| formula | functional | remark | shortest adatom–Cu bond length at the global-minimum site [Å] | h_ad at the global-minimum site (zero at the clean surface's outermost atom) [Å] | Bader charge in the ground-state adsorption site [e] | magnitude of the Hirshfeld atomic spin population N↑ − N↓ of the adatom at the minimum-energy site [μB] |
|---|---|---|---|---|---|---|
| Ru monomer on Cu(100) with a quarter of the first-layer atoms replaced by Sb | r²SCAN+rVV10 | the adatom is metastable, as it's lower once it enters or rearranges the surface; the added element's arrangement is assumed | 2.42 | 1.18 | -0.03 | 2.02 |